DFT results

## an O vacancy with added H and F near the interface of amorphous SiO2 on amorphous InGaZnO4 (model 2), 0.5 Å into the amorphous InGaZnO4 from interface 2
DFT-HSE06 results
remark: one site in one model; the defect moves or rebonds away from this site; a lower structure may be missing; not checked against measurements
binding energy (positive if bound) relative to a free H atom and a free F atom (charge +2 before and after): 7.39 eV
binding energy (positive if bound) relative to a free H atom and a free F atom (Fermi level at the VBM of amorphous InGaZnO4): 7.39 eV
binding energy (positive if bound) relative to a free H atom and a free F atom (Fermi level at mid-gap of amorphous InGaZnO4): 7.39 eV
binding energy (positive if bound) relative to a free H atom and a free F atom (Fermi level at the CBM of amorphous InGaZnO4): 7.39 eV